At the HSE06 level, O interstitial near SiO₂ on polar-face 4H-SiC (4.9 Å inside 4H-SiC at interface 2 with SiO₂ (C face, (000-1)), bonds to 1 C plus 2 Si in the +2 charge state and to 3 Si in the -2 charge state) (remark: one site in one model) shows a spin-only total magnetic moment of the supercell, charge state -2 of 0.00 μB, an O–Si bond length, the shortest bond of the O atom, in charge state -2 of 1.710 angstrom and an IAO charge of the O atom, charge state -2 of -0.97 e.